DFT results

When ZrSi5N8 (R-3m) is calculated with MS1, the volume is 9.3 Å³ per atom.
We ran DFT-PBEsol on Mg$_{5}$Zn$_{2}$O$_{7}$ (I4/mmm) (at 10 GPa) and found that its volume is 9.0 Å³ per atom.